Computed values

Sc<sub>2</sub>InN<sub>3</sub> (space group C2/c, monoclinic) by DFT-PBEsol → energy relative to the Immm order 0.316 meV/atom
GeSi<sub>3</sub>O<sub>8</sub> (space group Cmmm, orthorhombic) by DFT-PBEsol → energy relative to the Immm order -2.787 meV/atom